| crystal | space group | method | remark | result |
|---|---|---|---|---|
| hexagonal FeCo6Ge | P-6m2 | r2SCAN | - | field gradient Vzz (Fe) 0.51 ×10²¹ V/m²; field gradient's asymmetry (Fe) 0.00; field gradient Vzz (Ge) -0.75 ×10²¹ V/m²; field gradient's asymmetry (Ge) 0.00; quadrupole coupling size (Ge) 3.56 MHz; highest NQR line (Ge) 0.593 MHz |
| TaMnCo4 | F-43m | r2SCAN | - | site moments (Ta) -0.44 μB; site moments (Mn) 3.61 μB; site moments (Co) 1.70 μB |
| Ba2InTe4 | P-1 | r²SCAN+rVV10 shifted to the HSE06 gap | - | calculated onset above band gap 0.06 eV; onset of direct absorption at 10 per μm 2.61 eV; direct absorption at 589 nm 3.0 per μm; efficiency of an ideal solar cell 0.5 μm thick by direct absorption 29.0 % |
| orthorhombic Sr2IrO3 | Immm | r2SCAN | metallic, and in good metals electrons carry most of the heat | bulk over shear modulus 1.78; longitudinal sound speed 5.28 km/s; transverse sound speed 3.00 km/s; mean sound speed 3.33 km/s; Debye temperature 401 K; minimum lattice thermal conductivity 1.0 W/(m K) |
| La2Ni4AsP3 | P-4m2 | r2SCAN | metallic, and in good metals electrons carry most of the heat | bulk over shear modulus 1.89; longitudinal sound speed 5.69 km/s; transverse sound speed 3.17 km/s; mean sound speed 3.53 km/s; Debye temperature 418 K; minimum lattice thermal conductivity 1.1 W/(m K) |
| Sc2PtAg | P4/mmm | r2SCAN | - | states at Fermi level with spin-orbit coupling 0.60 per eV per atom |
| monoclinic Ba2B2O5 | P21/c | r2SCAN | - | electrons per atom (filled shells, Ba 5p) 5.9; band centre from the valence band top (filled shells, Ba 5p) -10.44 eV; electrons per atom (filled shells, B 2p) 1.1; band centre from the valence band top (filled shells, B 2p) -4.09 eV; electrons per atom (filled shells, O 2p) 5.1; band centre from the valence band top (filled shells, O 2p) -2.30 eV |
| rhombohedral TlScIn2Cl6 | R-3 | r²SCAN+rVV10 | - | field gradient Vzz (Tl) 7.51 ×10²¹ V/m²; field gradient's asymmetry (Tl) 0.00; field gradient Vzz (Sc) -0.21 ×10²¹ V/m²; field gradient's asymmetry (Sc) 0.00; quadrupole coupling size (Sc) 1.09 MHz; highest NQR line (Sc) 0.234 MHz |
| tetragonal BaRu2Ge2B | P4/mmm | r2SCAN | - | states at the Fermi level 0.27 per eV per atom |
| monoclinic La8RuPd2C | P2/m | r2SCAN | - | absorption of a small sphere in water (400 to 700 nm) 19 μm²/μm³; absorption of a small sphere in water (700 to 1350 nm) 6.4 μm²/μm³ |
| monoclinic La6Ir3Au | P21/m | r2SCAN | - | electrons per atom (filled shells, Au 5d) 9.6; band centre from the Fermi level (filled shells, Au 5d) -4.88 eV |
| triclinic C8H6BCl2N | P-1 | r²SCAN+rVV10 shifted to the HSE06 gap | - | refractive index at 589 nm (at 4° from a) 1.68; refractive index at 589 nm (perpendicular to the ab plane) 2.05; refractive index at 589 nm (along b) 2.17 |